Simulation summary

Task: estimate the HISS result for the (11-20) surface of MgO (P63mc) (8.1 Å film) (remark: doubtful: it includes the strain energy of another functional's geometry).
Answer: surface energy σ 1.5 J m⁻²
When MgO (Fm-3m) is measured, the mean surface energy is 1 J/m² (298 K, in vacuum or inert gas).

Q: What does r2SCAN meta-GGA give for tetragonal RuMnNbTi(110) surface (P4mm) (t_film = 6.4 Å) (remark: doubtful)?
A: The surface energy σ is 2.5 J m⁻².